Simulation summary

Bi3O2Se3 (I4/mmm), (101) slab, terminated by Bi over O, Se and Bi, from the bulk band edges | DFT-HSE06 | electron affinity: 3.86 eV
LaTiF7 (P2_1/c), (100) slab, terminated by F over TiF4, from the bulk band edges | DFT-HSE06 | electron affinity: 4.61 eV
NaHSeO4 (P2_1/c), (001) slab, terminated by Na over O, from the bulk band edges | DFT-r2SCAN | electron affinity: 2.52 eV
Ba3P4 (Fdd2), (100) slab, terminated by P over P and Ba, from the bulk band edges | DFT-HSE06 | electron affinity: 2.06 eV
KCa(NH2)3 (P21/c), (001) surface, ending in H over NH (out of NH3), 2 H (out of NH3), N and K, from the bulk band edges | DFT-r2SCAN | electron affinity: 1.65 eV
α-cristobalite SiO2 (P4_12_12), (001) slab, terminated by O over Si, from the bulk band edges | DFT-r2SCAN | electron affinity: 3.54 eV; vs expt.: SiO2 (amorphous): electron affinity = 0.9 eV (300 K, approximate)
C28H22CuN8O6 (P-1), (010) slab, terminated by half a plane of H over H, from the bulk band edges | DFT-HSE06 | electron affinity: 2.45 eV
SrMn(CO3)2 (R-3), (10-14) slab, terminated by O over O and SrMnC2O2, from the bulk band edges | r²SCAN+U | electron affinity: 1.11 eV
CsSCN (Pnma), (100) surface, ending in S over C (out of CsC), N, Cs (out of CsC) and S, from the bulk band edges | DFT-HSE06 | electron affinity: 2.23 eV
Y2(CN2)3 (C2/m), (010) surface, ending in Y2(CN2)3 over Y2(CN2)3, from the bulk band edges | DFT-r2SCAN | electron affinity: 2.74 eV
KNb3O8 (Cmcm), (100) slab, terminated by KNb3O8 over KNb3O8, from the bulk band edges | DFT-r2SCAN | electron affinity: 3.73 eV
Ga7BN8 (Cm), (010) slab, terminated by N over Ga4N2, from the bulk band edges | DFT-r2SCAN | electron affinity: 3.16 eV
Ga4SbAs3 (P-43m), (210) surface, ending in half a plane of Ga over SbAs, from the bulk band edges | DFT-HSE06 | electron affinity: 3.99 eV
AgTi4(PO4)6 (P-1), (001) surface, ending in Ti (out of TiO2) over 2 O (out of TiO2) and O, from the bulk band edges | DFT-r2SCAN | electron affinity: 8.25 eV
LiEu4(CN2)3I3 (P6_3/mmc), (10-10) slab, terminated by I over 2 Eu, from the bulk band edges | DFT-HSE06 | electron affinity: 0.90 eV
K3AsS4 (Pnma), (011) surface, ending in half a plane of S over S, from the bulk band edges | r²SCAN+rVV10 | electron affinity: 3.23 eV